Simulation summary

Within DFT (LDA), wurtzite ZnO alloyed with Li and Y at 16.7% and 16.7% of the cation sites, respectively (zero external stress, random alloy modelled by one Zn32Li8Y8O48 SQS) (remark: the same calculation in r2SCAN+rVV10 missed its lab check) is found to have an optical permittivity perpendicular to c of 4.29 and an optical permittivity along c of 4.35.